Simulation summary

formula & space group & method & density of states within about 0.2 eV of the Fermi level [states/eV per atom] & largest spin moment on one atom [μB] \\
\hline
tetragonal Fe$_2$Pt$_3$ & I4/mmm & WC & 0.691 & 2.968 \\